r²SCAN+rVV10 gives HfO2 in the orthorhombic Pbcn structure with 6.25% Sm on the cation sublattice and 1.56% charge-compensating vacancies on the O sublattice (fully relaxed, single Hf30Sm2O63 SQS) a CN_eff(Sm) of 6.4, a mean Sm bond length of 2.344 angstrom, a CN_eff(Hf) of 5.7, a mean Hf bond length of 2.078 angstrom, a CN_eff(O) of 2.9 and a mean O bond length of 2.085 angstrom.
r²SCAN+rVV10 gives the tetragonal (P42/nmc) phase of ZrO2 doped with Sm on 6.25% of cation sites, with 1.56% of the O sites vacant for charge compensation (fully relaxed, single Zr30Sm2O63 SQS) a CN_eff(Sm) of 7.8, a mean Sm bond length of 2.361 angstrom, a CN_eff(Zr) of 6.7, a mean Zr bond length of 2.158 angstrom, a CN_eff(O) of 3.4 and a mean O bond length of 2.168 angstrom.
r²SCAN+rVV10 predicts that samarium-doped ZrO2, monoclinic P21/c polymorph, 18.8% cation-site substitution, 4.69% of O sites vacant as compensation (fully relaxed, single Zr26Sm6O61 SQS) has a CN_eff(Sm) of 6.6, a mean Sm bond length of 2.338 angstrom, a CN_eff(Zr) of 6.4, a mean Zr bond length of 2.134 angstrom, a CN_eff(O) of 3.3 and a mean O bond length of 2.157 angstrom.